Simulation summary

r2SCAN meta-GGA gives cubic Na₃SbS₄ a distance to the next valence band of 0.00 eV. r2SCAN meta-GGA predicts that ScWB2 in P2/c has a mean Bader charge (Sc) of 1.50 e, a mean Bader charge (W) of 0.47 e and a mean Bader charge (B) of -0.98 e.